The (010) surface of NaNb2O4 in Pmmn was studied in r²SCAN, where its E_surf equals 0.54 J m-2.
The (111) facet of cubic Sr6ZrO8 in Fm-3m was studied in r²SCAN, where its E_surf equals 1.24 J m-2.
The (211) facet of cubic Zn3Si5C2N6 in I-43m was studied in r²SCAN (remark: may be polar), where its E_surf equals 3.04 J m-2.
Within r²SCAN, the (10-11) surface of Cd12Zn3InNTe15 in R3m is found to have an E_surf of 0.28 J m-2.
The (100) surface of Sr8Sb5Br in I-4 was studied in r2SCAN+rVV10 (remark: may be polar), where its E_surf equals 0.79 J m-2.
Within r²SCAN, the (0001) facet of rhombohedral Na4Mg2Al20O33F2 in R-3m is found to have an E_surf of 0.28 J m-2.
Within r²SCAN, the (0001) facet of trigonal InSnNb2S4 in P3m1 is found to have an E_surf of 0.08 J m-2.
Within r²SCAN, the (101) facet of tetragonal Sc4Ag2GaAl in P4/mmm is found to have an E_surf of 1.37 J m-2.
The (100) facet of cubic Ce6TaN8 in Fm-3m was studied in r²SCAN, where its E_surf equals 0.77 J m-2.
Within r2SCAN+rVV10, the (211) facet of tetragonal Al4GeSb2Te in I-42m is found to have an E_surf of 0.86 J m-2.
The (02-21) surface of TaFeIr2Al2 in P-3m1 was studied in r²SCAN, where its E_surf equals 2.24 J m-2.
Within r2SCAN+rVV10, the (110) facet of orthorhombic Li2MgCl4 in Cmmm is found to have an E_surf of 0.31 J m-2.